Computed values

MoO<sub>2</sub>Br<sub>2</sub>* on Si-terminated Mo<sub>3</sub>Si(110) precovered with 17.7 Si*/nm², 1.35 nm² cell / r2SCAN+rVV10//rev-vdW-DF2 (remark: the same calculation in rev-vdW-DF2 missed its lab check on clean surfaces; the surface itself rearranges; an adsorbed state may be short-lived; it may split as it lands; the search may have missed a lower arrangement of the layer) / E<sub>ads</sub> − E<sub>ads</sub>(clean surface), positive if weaker: 0.95 eV